First-principles data

Formula, Space group, Theory, Result
Xe, Fm-3m, vdW-DF3-opt2, mean atomic volume 57 Å^3/atom
SnGaRh₂Y, "P4/nmm, no. 129", MVS, computed band gap 0.0 eV